crystal; space group; method; vibrational frequency with the highest IR intensity [cm-1]; I_IR of the strongest band [km/mol]; total infrared intensity [km/mol]; maximum polar-mode LO frequency ω_LO [cm-1]
AgK2P; Cmcm; r2SCAN+rVV10 and r2SCAN; 252; 216; 717; 328
KPrP4O12; P21; DFT (r2SCAN); 897; 1461; 13318; 1328
BaF4; P21/m; DFT (r2SCAN); 199; 753; 1596; 566
bixbyite-type dithulium trisulfide; -; DFT (r2SCAN); 204; 694; 2178; 340
ScSr2F7; P21/c; DFT (r2SCAN); 418; 341; 2865; 538
syngenite K2Ca(SO4)2·H2O; -; DFT (r2SCAN); 3466; 2262; 9785; 3500
CoSr2O3Cl; P21/m; r2SCAN+U and HSE06; 332; 796; 4658; 666
Co2Si(P2O7)2; C2/c; r2SCAN+U and HSE06; 969; 3000; 16669; 1314
HgAsP; R3m; r2SCAN+rVV10 and r2SCAN; 339; 24.8; 25.8; 427
LaGaF6; Fm-3m; DFT (r2SCAN); 489; 1825; 2647; 599
AlGa4Sb5; R3m; r2SCAN+rVV10 and r2SCAN; 224; 462; 1204; 332
Ba4Ta2O9; P63/m; DFT (r2SCAN); 625; 4211; 12298; 786
InPt2Zr2Sb; I-42d; DFT (r2SCAN); 187; 378; 982; 223
FeBaSi4O10; P4/ncc; r2SCAN+U and HSE06; 1057; 2644; 12177; 1285
SnCrBiO6; P42nm; r2SCAN+U and HSE06; 461; 2103; 6951; 712
RuY3O7; Amm2; r2SCAN and HSE06; 285; 2169; 14127; 816
MgCaBaSbP; Cmc21; r2SCAN+rVV10 and r2SCAN; 300; 413; 2071; 332
HfS2; P63/mmc; r2SCAN+rVV10 and r2SCAN; 158; 1744; 1800; 329
barium chloride hydroxide (Ba(OH)Cl); Pnma; DFT (r2SCAN); 678; 208; 1333; 3708
Sr4OBr6; P63mc; r2SCAN+rVV10 and r2SCAN; 363; 884; 2297; 396
AuCdCsS2; Cmme; r2SCAN+rVV10 and r2SCAN; 199; 285; 794; 342
α-germanium(II) selenide; Pnma; r2SCAN+rVV10 and r2SCAN; 164; 226; 550; 231
Cd4MgTe5; R3m; r2SCAN+rVV10 and r2SCAN; 141; 351; 1518; 277
AlNaTe2; I4/mcm; r2SCAN+rVV10 and r2SCAN; 287; 492; 1146; 334